Computed values

crystal, system, method, remark, reaction energy (each species adsorbed separately) [eV]
Si3H8* → SiH3SiHSiH3* + H* step on Si-terminated NbSi2(10-12) at a CH3 precoverage of 7.8 nm⁻², 1.53 nm² cell, optB88-vdW//rev-vdW-DF2, "not checked against measurements; the surface itself rearranges; it may split as it lands; the layer rearranges into a higher form than its reference, and a lower one may exist; an adsorbed state may be short-lived; may include a further rebuilding of the surface", 0.67